Computed values

Task: estimate the DFT (r2SCAN) result for TiNb₅CoNi₅ (No. 44).
Answer: N(E) within ~0.4 eV of EF 0.969 states/eV per atom

Task: estimate the GAM result for AgRhF₄ (No. 15).
Answer: calculated largest spacing between adjacent energy levels near the Fermi level 1.153 eV and calculated energy separation between the highest filled and lowest empty states 1.153 eV

Task: estimate the hybrid DFT (HSE06) result for Sc_Ba (site 2 of 2) in BaTiO₃ (No. 20) (1 out of 6) (remark: doubtful: it includes the strain energy of another functional's geometry).
Answer: energy of substitution 0.9 eV

Q: What does DFT-PBEsol give for Sr2TiO3F2 (P4/nmm)?
A: The elastic constant C13 is 74.16 GPa, the elastic constant C33 is 111.7 GPa, the elastic constant C44 is 36.34 GPa, the isotropic Poisson ratio (VRH) is 0.312, the longitudinal wave velocity of the polycrystalline aggregate is 5.734 km s⁻¹ and the polycrystalline transverse sound velocity is 2.994 km s⁻¹.

Task: estimate the sX-LDA result for a sheet of ZrPt2S2Se4 (Cm) (1 layer).
Answer: calculated band gap 1.1 eV

Task: estimate the DFT-PBEsol result for a neutral Al vacancy in TaW6Al (P4/mmm) (32-atom cell).
Answer: N(E) within ~0.4 eV of EF 0.724 states/eV per atom

Q: What does DFT (r2SCAN) give for Ta₈Pt (No. 69)?
A: The unit-cell edge length a is 4.667 Å, the b lattice parameter is 9.909 Å and the c-axis lattice parameter is 13.69 Å.

Q: What does DFT (r2SCAN) give for V_Rb⁰ (6-fold site) in Rb₄NiO₄ (No. 12) (36-atom host supercell, chemical potentials taken from the elemental phases) (remark: doubtful: it includes the strain energy of another functional's geometry)?
A: The formation energy E_f is 2.4 eV.

Q: What does hybrid DFT (HSE06) give for Ce2O2S (P-3m1)?
A: The net magnetic moment μ is 0.4 μB/atom.

Task: estimate the DFT-PBEsol result for the (11-20) surface of LaYZn2In2 (P-3m1) (4.6 Å film).
Answer: WF 3.9 eV

Q: What does hybrid DFT (HSE06) give for P_Si (site 3 of 5) in ordered Sn₀.₅Ge₀.₁₈₇₅Si₀.₃₁₂₅ (No. 6) (1 out of 10)?
A: The N(E) within ~0.4 eV of EF is 0.108 states/eV per atom.

Q: What does HISS give for TaNb₂Ru₅ (No. 55)?
A: The calculated band gap is 0.0 eV.

Task: estimate the PET-OMat-S (machine-learned potential) result for Ni5PdC2 (C2).
Answer: G_VRH 57.79 GPa, VRH Young's modulus 157.1 GPa, maximum zone-centre vibrational frequency of the computational cell 663.9 cm-1, mixing enthalpy with respect to R3̄c Ni₃C and R3̄c Pd₃C 24.82 meV per atom, isotropic Poisson ratio (VRH) 0.359 and longitudinal wave velocity of the polycrystalline aggregate 5.590 km s⁻¹

Q: What does DFT-PBEsol give for a slab model of the (100) surface of ScPd₇Ge₂ (around 8 Å in thickness, indices relative to the ordered structure's axes, outermost Pd exchanged for Ni) (remark: doubtful: the cells may differ in a second way, such as a distortion that only some of them made, so their differences needn't come from the stated change)?
A: The N(E) within ~0.2 eV of EF is 0.572 states/eV per atom.

Task: estimate the OFR2 result for Hf₈Ni₆CuAu (No. 8) (remark: doubtful: it includes the strain energy of another functional's geometry).
Answer: formation energy per atom -0.5 eV atom⁻¹

Task: estimate the OFR2 result for Mg6AuGa (I4/mmm).
Answer: calculated band gap 0.0 eV